First-principles data

When hexagonal Os3Tc in P63/mmc, hexagonal is calculated with r2SCAN, the volume is 14.0 Å3/atom.